Computed values

amorphous InGaZnO4, O atom (bonded to 1 Ga and 3 Zn; 2.91 Å from the defect) at interstitial H (charge -1; as a hydroxyl; nearest metals Zn at 2.2 Å, Ga at 2.2 Å, Ga at 2.6 Å, Zn at 2.8 Å and In at 3.1 Å) by DFT (r2SCAN) (remark: such values missed their lab check; a learned potential made the glass; metals trap two of the electrons, and in HSE06 such forms are almost never as stable as charge +1; includes a lasting rearrangement of the glass) => electric quadrupole coupling constant C_Q of the O-17 nucleus -1.91 MHz, EFG asymmetry parameter η 0.55